At the r²SCAN level, CdHgZn2S4 [P-42m] ([110]–[001] shear strain: +3.6%) shows a lowest Γ-point phonon frequency excluding acoustic modes (imaginary reported as negative) of 41.54 cm⁻¹. According to SevenNet-l3i5 (machine-learned potential), HfAu2In [P4/mmm] (remark: doubtful: it relaxed to a cell whose proportions differ from the given one's by over 8%) has a lowest Γ-point phonon frequency excluding acoustic modes (imaginary reported as negative) of 49.94 cm⁻¹.